[DFT-r2SCAN] La2ZnAl7 (P4mm): zz component of the Zn electric-field-gradient tensor in its principal axis system = 0.46 ×10²¹ V/m², asymmetry parameter of the electric field gradient at Zn = 0.00, magnitude of the Zn quadrupole coupling constant = 1.37 MHz, highest-frequency Zn NQR line = 0.410 MHz
[DFT-r2SCAN] Sn₄P₃O₁₂ (P6₃): zz component of the P electric-field-gradient tensor in its principal axis system = 1.62 ×10²¹ V/m², asymmetry parameter of the electric field gradient at P = 0.91
[r2SCAN+rVV10] RbTl2InBr4 (P2/m): zz component of the Rb electric-field-gradient tensor in its principal axis system = -0.33 ×10²¹ V/m², asymmetry parameter of the electric field gradient at Rb = 0.90, magnitude of the Rb quadrupole coupling constant = 1.06 MHz, highest-frequency Rb NQR line = 0.599 MHz, zz component of the In electric-field-gradient tensor in its principal axis system = -0.27 ×10²¹ V/m², asymmetry parameter of the electric field gradient at In = 0.50
[DFT-r2SCAN] GaPtPd₂ (P4/mbm): zz component of the Pd electric-field-gradient tensor in its principal axis system = 4.00 ×10²¹ V/m², asymmetry parameter of the electric field gradient at Pd = 0.83, magnitude of the Pd quadrupole coupling constant = 63.8 MHz, highest-frequency Pd NQR line = 17.3 MHz, zz component of the Ga electric-field-gradient tensor in its principal axis system = 5.97 ×10²¹ V/m², asymmetry parameter of the electric field gradient at Ga = 0.14
[DFT-r2SCAN] Ag2AuV3S6 (P-62m): zz component of the Ag electric-field-gradient tensor in its principal axis system = -19.9 ×10²¹ V/m², asymmetry parameter of the electric field gradient at Ag = 0.01, zz component of the V electric-field-gradient tensor in its principal axis system = -3.88 ×10²¹ V/m², asymmetry parameter of the electric field gradient at V = 0.49, magnitude of the V quadrupole coupling constant = 4.87 MHz, highest-frequency V NQR line = 1.02 MHz
[DFT-r2SCAN] Sr5Rh3 (P63/mcm): zz component of the Rh electric-field-gradient tensor in its principal axis system = -4.75 ×10²¹ V/m², asymmetry parameter of the electric field gradient at Rh = 0.45
[r2SCAN+rVV10] ScAcRb₂S₄ (P2/m): zz component of the Sc electric-field-gradient tensor in its principal axis system = 1.66 ×10²¹ V/m², asymmetry parameter of the electric field gradient at Sc = 0.77, magnitude of the Sc quadrupole coupling constant = 8.84 MHz, highest-frequency Sc NQR line = 1.77 MHz, zz component of the Ac electric-field-gradient tensor in its principal axis system = -21.3 ×10²¹ V/m², asymmetry parameter of the electric field gradient at Ac = 0.94
[DFT-r2SCAN] Rh₂Y₂La (Cmcm): zz component of the La electric-field-gradient tensor in its principal axis system = -5.48 ×10²¹ V/m², asymmetry parameter of the electric field gradient at La = 0.22, magnitude of the La quadrupole coupling constant = 27.3 MHz, highest-frequency La NQR line = 5.82 MHz, zz component of the Y electric-field-gradient tensor in its principal axis system = 6.49 ×10²¹ V/m², asymmetry parameter of the electric field gradient at Y = 0.01